Simulation summary

| Formula | Case | Method | Remark | Electron–dopant scattering potential (rms matrix element × cell volume) for states 1.15 Å⁻¹ apart and 0.00 eV from the band edge [eV Å³] |
|---|---|---|---|---|
| AlP (space group F-43m) doped with 7.6×10²⁰ cm⁻³ Te occupying 3.12% of the P sublattice | without spin-orbit coupling, periodic arrangement of neutral dopant atoms, undoped bulk r2SCAN cell dimensions | HSE06 on r2SCAN geometries | not checked against measurements | 110 |